IrNbW2 (space group P42/mmc), on the lattice of Ta2NbIr by HSE06 hybrid DFT => density of electronic states g(E) within roughly 0.2 eV on either side of the Fermi level 0.945 states/eV per atom
Ta3MoAsP3 (space group Amm2) by WC (remark: doubtful: it includes the strain energy of another functional's geometry) => formation energy per atom -0.83 eV per atom
Pt2NiBa2 (space group P-3m1) by HSE06 hybrid DFT => mean atomic volume 32.1 A^3/atom
ZnCs2Cl5 (space group P4/mmm) by HSE06 hybrid DFT => highest Γ-point phonon frequency of the simulation cell 241.3 cm^-1